A pair made of substitutional manganese on the gallium site and an interstitial fluorine atom in wurtzite GaN (space group P6₃mc) (charge +2, spin 1/2, about Cs symmetry, nucleus: Ga with 4 N at 1.92 to 2.01 Å, 3.04 Å from the atom with the most spin, mean of 2 alike) was studied in DD-PBE0 on HSE06 geometries (remark: may be spin-contaminated), where its CQ(⁶⁹Ga) equals 24.7 MHz and its site spin magnetisation (Voronoi-cell integration) equals 0.005 electrons.
Within PBEsol on HSE06 geometries, a pair made of substitutional silicon on the gallium site and substitutional zinc on the gallium site in β-Ga₂O₃ (charge +1, spin 1/2, on the Ga site with 4 O at a mean 1.84 Å and the Ga site with 4 O at a mean 1.84 Å, about C1 symmetry, nucleus: Ga with 4 O at 1.81 to 1.91 Å, 1.91 Å from the atom with the most spin) is found to have a CQ(⁶⁹Ga) of 23.6 MHz and a site spin magnetisation (Voronoi-cell integration) of -0.003 electrons.